DFT results

formula & symmetry & theory & density [g/cm3] & energy relative to the most stable decomposition products [meV atom⁻¹] & cohesion energy [eV/atom] \\
\hline
Cu2SiO3 & Cmc21 & DFT (r2SCAN) & 4.72 & 149 & 5.11 \\